Computed values

compound; space group; functional; result
ScAgTe2; P3m1; PBEsol; calculated smallest direct gap 0.842 eV
RuAl3; Cmcm, #63; PBEsol; volume 15 Å³/atom